| Crystal | Case | Theory | min. nonbonded d(F···In), F in adsorbate, In in surface [Å] | Largest change in S–F bond distance upon adsorption [Å] |
|---|---|---|---|---|
| SF₆* on bixbyite In₂O₃(111) fluorinated with 3.4 bridging F per nm² | non-dissociative adsorption, θ = 0.56 nm⁻² | r2SCAN+rVV10 | 2.83 | 0.017 |